## W2TiSiC4 (P3m1)
DFT-PBEsol results
theoretical band gap: 0.00 eV

## Li4CuNBr2 (Immm, #71)
HISS+SOC results
theoretical band gap: 2.76 eV

## (100)-oriented CaRhSi surface (P4/nmm, #129), slab thickness = 8.2 Å
DFT (LDA) results
theoretical band gap: 0.00 eV

## Mo2N3 (Cm, #8)
hybrid DFT (HSE06) results
theoretical band gap: 0.00 eV

## ScPt4Al3 (R-3m), (11-20) surface, 4.3 Å film
DFT (r2SCAN) results
theoretical band gap: 0.00 eV

## Mg3RuPd2Sn3 (P-62m, #189)
HISS results
theoretical band gap: 0.00 eV

## Li2ZnHfS4 (P-42m, #111)
vdW-DF3-opt2 results
theoretical band gap: 2.12 eV

## BaSbAs (P3m1), (11-20) surface, 12.0 Å film
DFT-PBEsol results
theoretical band gap: 0.00 eV

## NiAuSn2 (Pmmn, #59)
HSE03 results
theoretical band gap: 0.00 eV

## (001)-oriented ZrPdIn2 surface (Cmcm, #63), slab thickness = 3.5 Å
hybrid DFT (HSE06) results
theoretical band gap: 0.00 eV

## (100)-oriented RaSr2F6 surface (I4/mmm, #139), slab thickness = 6.3 Å
HSE12 results
theoretical band gap: 7.27 eV

## Ti2In5, (100) film, approximately 10 Å thick, with Cd on the outermost In sites
HSE12s results
theoretical band gap: 0.00 eV

## Al2BAs3 (Imm2), (010) surface, 5.7 Å film
HSE12 results
theoretical band gap: 0.91 eV

## TiMo3 (Cmmm), (010) surface, 6.7 Å film
HSEsol results
theoretical band gap: 0.00 eV

## (010)-oriented Mn6Co5Ga surface (Cmmm, #65), slab thickness = 6.0 Å
hybrid DFT (HSE06) results
theoretical band gap: 0.00 eV

## Rh5Cu (C2/m), (110) surface, 13.6 Å film
DFT (r2SCAN) results
theoretical band gap: 0.00 eV

## HgTeSe2 (C2/m)
HSEsol results
theoretical band gap: 0.95 eV

## RhAl8 (I4/mmm, #139)
hybrid DFT (HSE06) results
theoretical band gap: 0.00 eV

## (001)-oriented RbHgBr3 surface (C2/m, #12), slab thickness = 10.2 Å
HSE12s results
theoretical band gap: 3.80 eV

## VPd, (001) film, approximately 12 Å thick, with Ni on the outermost Pd sites
HSE03 results
theoretical band gap: 0.00 eV

## LiSn3BiTe5, (11-20) film, roughly 9 angstroms thick, using the ordered phase's crystallographic axes, outermost tin atoms replaced by germanium
PBEsol+D3(BJ) results
theoretical band gap: 0.51 eV

## (10-10)-oriented AgIn surface (P6/mmm, #191), slab thickness = 13.1 Å
hybrid DFT (HSE06) results
theoretical band gap: 0.00 eV

## (11-20)-oriented BaTiH4 surface (R-3m, #166), slab thickness = 8.6 Å
DFT-PBEsol results
theoretical band gap: 0.00 eV

## (10-10)-oriented HfPdAs surface (P-62m, #189), slab thickness = 17.2 Å
DFT (r2SCAN) results
theoretical band gap: 0.00 eV